When a Ga-on-Ge antisite in alpha-Ga4GeO8 is calculated with HSE (remark: further charges may be stable), the transition level above valence band (+1/0) is 0.65 eV, the transition level below conduction band (+1/0) is 3.63 eV, the transition level above valence band (0/-1) is 0.86 eV and the transition level below conduction band (0/-1) is 3.41 eV. We ran r2SCAN+rVV10 with HSE06 band edges on In on Mg's site in Mg2In2Se5 (P-3m1) and found that its transition level above valence band (+1/0) is 1.43 eV and its transition level below conduction band (+1/0) is 0.01 eV.